First-principles data

PBEsol on rescaled r2SCAN geometries predicts that B diffusing interstitially in zirconium disilicide [#63] (at the energy minimum B displaces one Si atom and sits on its lattice site) (remark: not checked against measurements; an unconverged hop may be higher) has an energy barrier to diffusion parallel to the (010) plane uncorrected for zero-point vibrations of 1.23 eV and a ZPE-corrected (010) in-plane migration barrier (ZPE from r2SCAN) of 1.22 eV.

r2SCAN+rVV10 predicts that a regular gallium–oxygen bond near the interface of SiO₂ on the polar faces of GaN (0.0 Å into the GaN from interface 1, the Ga face, (0001), of GaN against SiO2, total charge 0, reaction: Ga-O + H2O → Ga-OH + H-O) (remark: one path at one site in one model; not checked against measurements) has a forward reaction barrier of 0.13 eV.